Compound & Case & Theory & Remark & Result \\
\hline
gas-phase reaction TaF3 → TaF2 + F & - & rev-vdW-DF2//PBE0-D3(BJ) & a ground state's spin is unsure & reaction enthalpy Δ$_r$H at T = 298 K 664.0 kJ mol⁻¹ \\
gas-phase reaction RhH(PF3)4 → Rh(PF3)4 + H & - & ωB97M-V//PBE0-D3(BJ) & not checked against measurements & reaction enthalpy Δ$_r$H at T = 298 K 321.2 kJ mol⁻¹ \\
gas-phase ligand exchange Mo(CH2CHCH2)Cp(CO)2 + Zn(C2H5)2 → Mo(C2H5)Cp(CO)2 + Zn(CH2CHCH2)(C2H5) & - & r²SCAN-D4//ωB97X-D3(BJ) & not checked against measurements & enthalpy change of the reaction at 298 K 98.0 kJ mol⁻¹ \\
gas-phase reaction SiMe(OMe)3 + NH3 → Si(NH2)(OMe)3 + CH4 & - & ωB97M(2)//PBE0-D3(BJ) & - & reaction enthalpy ΔH$_r$ at T = 298 K -65.3 kJ mol⁻¹ \\
the gas-phase reaction Zn(C2H5)Br → Zn(C2H5) + Br & - & rev-vdW-DF2//PBE0-D3(BJ) & not checked against measurements & reaction enthalpy Δ$_r$H at T = 298 K 378.2 kJ mol⁻¹ \\
gas-phase protolysis MoOF4 + HN(CH3)2 → MoO(N(CH3)2)F3 + HF & - & PBE0-D3(BJ)//ωB97X-D3(BJ) & the same calculation in ωB97M-V missed its lab check on transition metals' reaction enthalpies & enthalpy change of the reaction at 298 K -1.5 kJ mol⁻¹ \\
gas-phase reaction WCl5 + Si(NH2)3 → WCl4 + SiCl(NH2)3 & second reactant: a molecular model of a K centre, which is a threefold Si with an unpaired electron; surface modeled: silicon nitride & ωB97M-V//ωB97X-D3(BJ) & not checked against measurements; the pair has a much lower bound form, so the molecule may stay on the site instead; strong spin-orbit coupling is left out & enthalpy change of the reaction at 298 K -263.3 kJ mol⁻¹; ΔG$_r$ at 1 bar and 100 °C -261.5 kJ mol⁻¹; ΔG$_r$ at 1 bar and 200 °C -260.7 kJ mol⁻¹; ΔG$_r$ at 1 bar and 300 °C -259.8 kJ mol⁻¹; ΔG$_r$ at 1 bar and 400 °C -258.8 kJ mol⁻¹ \\
the gas-phase reaction SiCl2(CH3)2 → SiCl2(CH2)(CH3) + H & - & RPBE//PBE0-D3(BJ) & not checked against measurements & reaction enthalpy Δ$_r$H at T = 298 K 402.9 kJ mol⁻¹ \\
gas-phase abstraction Pt(MeCp)(CH3)3 + H → Pt(cyclo[C(CH2)CHCHCHCH])(CH3)3 + H2 & - & PBE0-D3(BJ)//ωB97X-D3(BJ) & the same calculation in ωB97M-V missed its lab check on transition metals' reaction enthalpies & enthalpy change of the reaction at 298 K -45.3 kJ mol⁻¹ \\
vapor-phase conversion of WF$_6$ and SiH$_2$Cl$_2$ into WHF$_5$ and SiHCl$_2$F by exchange of ligands & - & r²SCAN-D4//ωB97X-D3(BJ) & not checked against measurements & enthalpy change of the reaction at 298 K 39.4 kJ mol⁻¹ \\
the gas-phase abstraction ZrF4 + CH3 → ZrF3 + CH3F & - & PW6B95-D3(BJ)//ωB97X-D3(BJ) & the same calculation in ωB97M-V missed its lab check on transition metals' reaction enthalpies & enthalpy change of the reaction at 298 K 178.4 kJ mol⁻¹ \\
the gas-phase reaction POF3 → PF2O + F & - & PBE0-D3(BJ) & not checked against measurements & reaction enthalpy Δ$_r$H at T = 298 K 568.3 kJ mol⁻¹; entropy of reaction at 298 K and 1 bar 159 J/(mol K) \\
gas-phase reaction AlHI2 → AlHI + I & - & PBE0-D3(BJ) & not checked against measurements & reaction enthalpy Δ$_r$H at T = 298 K 328.9 kJ mol⁻¹; entropy of reaction at 298 K and 1 bar 133 J/(mol K) \\
the gas-phase reaction AlH2(SiMe3) → AlH + SiHMe3 & - & CCSD(T)//PBE0-D3(BJ) & not checked against measurements & reaction enthalpy ΔH$_r$ at T = 298 K 91.1 kJ mol⁻¹ \\
vapor-phase conversion of RuF5 and BH3 into RuHF4 and BH2F by exchange of ligands & - & PW6B95-D3(BJ)//ωB97X-D3(BJ) & not checked against measurements & enthalpy change of the reaction at 298 K -239.3 kJ mol⁻¹ \\
gas-phase reaction CH3CH(CH3)OH → CH3CHCH2 + H2O & - & optB88-vdW//PBE0-D3(BJ) & not checked against measurements & reaction enthalpy Δ$_r$H at T = 298 K 53.6 kJ mol⁻¹ \\
HCl oxidative addition at Rh(Me-amd)(CO) forming RhH(Me-amd)Cl(CO) in the gas phase & Me-amd: N,N'-dimethylacetamidinate & PW6B95-D3(BJ)//ωB97X-D3(BJ) & the same calculation in ωB97M-V missed its lab check on transition metals' reaction enthalpies & enthalpy change of the reaction at 298 K -129.7 kJ mol⁻¹ \\
gas-phase reaction (CH3)2NNH2 → CH3NCH2 + NH3 & - & ωB97M-V//PBE0-D3(BJ) & not checked against measurements & reaction enthalpy Δ$_r$H at T = 298 K -42.8 kJ mol⁻¹ \\
gas-phase reaction RuCp2 + H2 → RuCpH + CpH & - & PBE0-D3(BJ) & not checked against measurements & reaction enthalpy ΔH$_r$ at T = 298 K 357.8 kJ mol⁻¹; entropy of reaction at 298 K and 1 bar 100 J/(mol K) \\
vapor-phase conversion of WF6 and AlCl3 into WClF5 and AlCl2F by exchange of ligands & - & PBE0-D3(BJ)//ωB97X-D3(BJ) & not checked against measurements & enthalpy change of the reaction at 298 K 14.3 kJ mol⁻¹ \\
gas-phase reaction Sn(OEt)2 → Sn(OH)(OEt) + C2H4 & - & CCSD(T)//PBE0-D3(BJ) & not checked against measurements & reaction enthalpy ΔH$_r$ at T = 298 K 50.4 kJ mol⁻¹ \\
gas-phase reaction CH3CHNH → CH3CN + H2 & - & ωB97M-V//PBE0-D3(BJ) & not checked against measurements & reaction enthalpy Δ$_r$H at T = 298 K 41.6 kJ mol⁻¹ \\
gas-phase reaction MoCp2H2 → MoCp2 + H2 & - & ωB97M(2)//PBE0-D3(BJ) & not checked against measurements & reaction enthalpy ΔH$_r$ at T = 298 K 134.4 kJ mol⁻¹ \\
gas-phase reaction Ti(CH3)Cl3 → TiCl3 + CH3 & - & RPBE//PBE0-D3(BJ) & - & reaction enthalpy Δ$_r$H at T = 298 K 215.5 kJ mol⁻¹ \\
gas-phase reaction As(OMe)3 + H2O → As(OH)(OMe)2 + MeOH & - & ωB97M-V//PBE0-D3(BJ) & not checked against measurements & reaction enthalpy ΔH$_r$ at T = 298 K -0.8 kJ mol⁻¹; Gibbs energy change on reaction at 298 K and 1 bar -5 kJ mol⁻¹; Gibbs energy change on reaction at 500 K and 1 bar -9 kJ mol⁻¹; Gibbs energy change on reaction at 700 K and 1 bar -13 kJ mol⁻¹ \\
the gas-phase reaction BCl2(O2CH) → BHCl2 + CO2 & - & PBE0-D3(BJ) & not checked against measurements & reaction enthalpy ΔH$_r$ at T = 298 K 63.1 kJ mol⁻¹; entropy of reaction at 298 K and 1 bar 132 J/(mol K) \\
gas-phase ligand exchange Cu(acac)2 + AlCl3 → Cu(acac)Cl + Al(acac)Cl2 & acac: acetylacetonate & ωB97M-V//ωB97X-D3(BJ) & not checked against measurements & enthalpy change of the reaction at 298 K -118.3 kJ mol⁻¹; ΔG$_r$ at 1 bar and 100 °C -123.8 kJ mol⁻¹; ΔG$_r$ at 1 bar and 200 °C -125.0 kJ mol⁻¹; ΔG$_r$ at 1 bar and 300 °C -126.2 kJ mol⁻¹; ΔG$_r$ at 1 bar and 400 °C -127.4 kJ mol⁻¹ \\
gas-phase reaction Al(N(CH3)2)2(acac) → Al(N(CH3)2)2 + acac & acac: acetylacetonate & ωB97M-V//PBE0-D3(BJ) & not checked against measurements & reaction enthalpy Δ$_r$H at T = 298 K 572.7 kJ mol⁻¹ \\
gas-phase reaction SiCl2(CH3)2 → SiCl(CH2)(CH3) + HCl & - & r²SCAN+rVV10//PBE0-D3(BJ) & not checked against measurements & reaction enthalpy Δ$_r$H at T = 298 K 335.5 kJ mol⁻¹ \\
the gas-phase silylation SiH2I2 + SiH4 → SiH3SiH2I + HI & - & PBE0-D3(BJ)//ωB97X-D3(BJ) & not checked against measurements & enthalpy change of the reaction at 298 K 67.5 kJ mol⁻¹ \\
gas-phase reaction between HfCl$_4$ and SiH$_3$ yielding HfCl$_3$ and SiH$_3$Cl by abstraction & - & PBE0-D3(BJ)//ωB97X-D3(BJ) & the same calculation in ωB97M-V missed its lab check on transition metals' reaction enthalpies; strong spin-orbit coupling is left out & enthalpy change of the reaction at 298 K 47.4 kJ mol⁻¹ \\
gas-phase reaction TiCp(NMe2)3 + H2 → TiH(NMe2)3 + CpH & - & ωB97M(2)//PBE0-D3(BJ) & not checked against measurements & reaction enthalpy ΔH$_r$ at T = 298 K 157.4 kJ mol⁻¹ \\